Simulation summary

We ran MACE-MPA-0 (machine-learned potential) on AgCu2GaTe4 (I-42m) and found that its volume is 28.7 Å3/atom.
When AuNiS2 (P63/mmc) is calculated with PET-OMat-S (machine-learned potential) (remark: without LO-TO splitting), the highest Γ-point phonon frequency is 406 cm-1.